Computed values

- MgTi₂Rh₃ (#123): r2SCAN formation energy -0.82 eV per atom
- VMnP₂ (#26): r2SCAN D_calc 5.01 g/cm^3, formation energy ΔE_cp relative to the most competing phases 19 meV atom⁻¹, atomisation energy per atom 4.38 eV per atom, DOS at E_F 0.48 per eV per atom